Simulation summary

RPBE gives red bronze KMo3O9 [C2/m] a net magnetization of 0.00 μB per atom.
Measurements on Eu1 O1 (Fm-3m) find a bulk modulus of 110 GPa. BLYP gives cubic Eu1 O1 [Fm-3m] a bulk modulus B<sub>0</sub> of 88 GPa.
B3LYP gives 1T-CrTe<sub>2</sub> a formation energy from the elements of -0.31 eV atom⁻¹.
In experiments on SiC (F-43m), the longitudinal speed of sound is 11.2 km/s (cubic) and the Debye temperature is 1200 K (3C). In experiments on SiC (phase not stated), the transverse speed of sound is 7.74 km/s (ceramic, SiC-B grade, density 3.23 g/cm3). vdW-DF3-opt2 predicts that 3C-SiC [F-43m] has a v<sub>L</sub> of 12.1 km/s, a transverse sound speed c<sub>T</sub> of 7.68 km/s and a Debye temp. of 1140 K.
In the lab, Er2S3 (P21/m) shows a band gap of 2.58 eV (monoclinic, single crystal). revPBE gives δ-Er<sub>2</sub>S<sub>3</sub> [P2<sub>1</sub>/m] (remark: 4f levels left out) a theoretical E<sub>g</sub> (direct) of 1.60 eV.
PBE+U gives β-Bi<sub>2</sub>Mo<sub>2</sub>O<sub>9</sub> (remark: the highest polar mode's) a zone-centre transverse optical phonon frequency of 898 cm⁻¹.
Measurements on YbS (Fm-3m) find a static permittivity of 9.6 (77 K). r2SCAN0 predicts that rock-salt YbS [Fm-3m] has a static dielectric constant of 11.9.
r2SCAN+rVV10 gives NaCl-type YbSe a second-order elastic constant C<sub>33</sub> of 160 GPa, a second-order elastic constant C<sub>44</sub> of 32.8 GPa and a second-order elastic constant C<sub>66</sub> of 32.8 GPa.